First-principles data

* AlN(101̄0) with each surface Al terminated by one F and each surface N by one H, etch step *NH + HCl(g) → Cl (on 1 Al) + *NH-H (HCl splitting its H-Cl bond), 0.93 nm² surface cell: r²SCAN+rVV10 N-H distance at the transition state (a bond that the reaction forms) 1.15 Å, chlorine–hydrogen separation in the transition state for the bond that breaks 1.66 Å